Calculated properties

| Formula | Case | Functional | Remark | Result |
|---|---|---|---|---|
| amorphous HfO2 with 6.7 F per nm² | reaction Ru(tmm)(CO)3 → Ru(tmm)(CO)2* + CO (Ru(tmm)(CO)3 = tricarbonyl(trimethylenemethane)ruthenium) at a full inhibitor layer of butanethiol (bound by BuSH + F* → C4H9S* + HF; 4.2 per nm²), less one molecule per cell,, 1.19 nm² cell | HSE06-D3(BJ)//r2SCAN+rVV10 | not checked against measurements; one patch of a glass that a learned potential made; the slab has a lower form | transition-state energy (relative to the separated reactants) 1.11 eV; activation barrier (from the adsorbed state) 1.88 eV; shift of the transition-state energy by the inhibitor (inhibited less uninhibited surface, each at its best site) 0.33 eV; reaction energy (from the separated reactants to the adsorbed products) 0.92 eV; reaction energy (from the separated reactants to the separated products) 0.94 eV |
| amorphous Si3N4 with 4.3 NH2 and 4.3 NH per nm² | reaction [C8H17O3P]H* + HfCp(NMe2)3 → [C8H17O3P]Hf(C5H5)(NMe2)2* + HNMe2 (HfCp(NMe2)3 = (cyclopentadienyl)tris(dimethylamido)hafnium) at a full inhibitor layer of octylphosphonic acid (bound by OctPO3H2 + NH2* → PC8H18O3* + NH3; 4.3 per nm²), 1.16 nm² cell | r2SCAN+rVV10 | not checked against measurements; from a constrained structure, not a true saddle; its edge-sharing tetrahedra may be unusually reactive; one patch of a glass that a learned potential made; the slab has a lower form | transition-state energy (relative to the separated reactants) 4.90 eV; activation barrier (from the adsorbed state) 5.50 eV |